Calculated properties

Compound  Symmetry  Theory  Result  observed
LaPb3O  Cmcm  r2SCAN  net magnetization 0.00 μ_B/atom  -
Th2Pa2O9  P-3m1  HSE06  theoretical minimum direct energy gap 4.73 eV  -
AgCd₃  Pm3̄m  r2SCAN  ΔH_f -0.01 eV/atom  AgCd3 (P63/mmc): formation enthalpy = -20 kJ/mol (298 K)
Na2MgMnF6  P21/c  r2SCAN+U  ΔH_f -3.25 eV/atom  -